First-principles data

| formula | space group | case | theory | remark | ⁶⁹Ga isotropic hyperfine coupling [MHz] | anisotropic part (A∥ − a_iso)/2 of the ⁶⁹Ga hyperfine interaction [MHz] |
|---|---|---|---|---|---|---|
| wurtzite GaN | P63mc | Fe on Ga's site next to interstitial N, charge 0, spin 2, about Cs symmetry, nucleus: Ga with 4 N at 1.94 to 1.96 Å, 3.16 Å from the atom with the most spin, mean of 2 alike | r2SCAN on HSE06 geometries | the isotropic part lacks core polarization; in a test radical the isotropic part was over 25% off the all-electron value | 10.2 | 1.02 |